{"formula": "BaMgPdPtO6", "sg": "P-31m, no. 162", "xc": "HSE06 hybrid DFT", "calculated band gap [eV]": 3.1}
{"formula": "Cs2AgNbTe4", "sg": "P-1, no. 2", "xc": "r2SCAN+rVV10", "calculated band gap [eV]": 1.2}
{"formula": "K2BiVO6", "sg": "Pnma, no. 62", "xc": "HSE06 hybrid DFT", "calculated band gap [eV]": 2.8}
{"formula": "KSb2Se4", "sg": "P-1", "xc": "r2SCAN+rVV10", "calculated band gap [eV]": 1.2}
{"formula": "Cs2K2CuCdSnAs", "sg": "Pmma, no. 51", "xc": "r2SCAN meta-GGA", "calculated band gap [eV]": 0.2}
{"formula": "NdHf3F15", "sg": "R3m, no. 160", "xc": "r2SCAN meta-GGA", "remark": "4f levels left out", "calculated band gap [eV]": 7.5}
{"formula": "SnSe", "sg": "R-3m", "xc": "HSE06 with spin-orbit coupling", "calculated band gap [eV]": 0.2, "observed": "SnSe (Pnma): band gap 0.9 eV (indirect)"}
{"formula": "CdBe4Te5", "sg": "I-4m2, no. 119", "xc": "HSE06 hybrid DFT", "calculated band gap [eV]": 2.5}
{"formula": "Rb3Mo2N5", "sg": "R-3c, no. 167", "case": "spin-unpolarized", "xc": "HSE06 hybrid DFT", "calculated band gap [eV]": 2.2}
{"formula": "Cs2Rb3KTa2O8", "sg": "R3", "xc": "PBE0", "calculated band gap [eV]": 5.7}
{"formula": "Sr5W3O14", "sg": "P21/c", "xc": "r2SCAN+U", "calculated band gap [eV]": 2.8}
{"formula": "BaSr2V2O8", "sg": "R-3m, no. 166", "xc": "HSE06 hybrid DFT", "calculated band gap [eV]": 5.4}
{"formula": "CuNb2HS4", "sg": "Pmma, no. 51", "xc": "HSE06+D3", "calculated band gap [eV]": 0.4}
{"formula": "TlCuHfS3", "sg": "Pnma", "xc": "HSE06 hybrid DFT", "calculated band gap [eV]": 1.6}
{"formula": "LiDy4Al2TaO12", "sg": "P-1, no. 2", "xc": "HSE06 hybrid DFT", "remark": "4f levels left out", "calculated band gap [eV]": 5.6}
{"formula": "ZnGeN2", "sg": "Pmc2_1, no. 26", "xc": "HSE06 hybrid DFT", "calculated band gap [eV]": 2.8, "observed": "ZnGeN2 (orthorhombic, Pna21): band gap 3.3 eV (direct)"}